Task: estimate the r²SCAN result for Ti2W3N5 in P-6m2.
Answer: density of electronic states g(E) within roughly 0.4 eV on either side of the Fermi level 0.284 states/eV per atom

Task: estimate the r²SCAN result for Zr3TaSi4C8 in P1.
Answer: E_form -0.17 eV/atom

Task: estimate the r²SCAN+D3(BJ) result for a two-dimensional structure of TaWS3Te in Cm (2 layers).
Answer: average nearest-neighbor distance ⟨d_NN⟩ 2.474 angstrom, thickness between the outermost atoms 10.21 angstrom and mean interlayer d-spacing 6.605 angstrom

Q: What does r²SCAN give for a neutral Ru vacancy in Ta2W2Ru in I4/mmm (25-atom cell, from the pure elements)?
A: The ΔE_f is 2.36 eV.

Q: What does r²SCAN give for a neutral La vacancy (site 2 of 2) in La2AgIn3 in P3m1 (36-atom cell, from the pure elements)?
A: The ΔE_f is 3.00 eV.

Task: estimate the GGA-PBEsol result for the neutral P vacancy (V_P) (next to 1 B) in Ga3Al2B3P8 in P222 (32-atom cell, from the pure elements) (remark: doubtful).
Answer: ΔE_f 2.69 eV

Task: estimate the HSEsol result for YFBr2 in Immm.
Answer: calculated electronic band gap 4.80 eV

Task: estimate the r²SCAN result for a two-dimensional structure of InAlTe3 in R3m (1 layer) (remark: doubtful).
Answer: workfunction 5.40 eV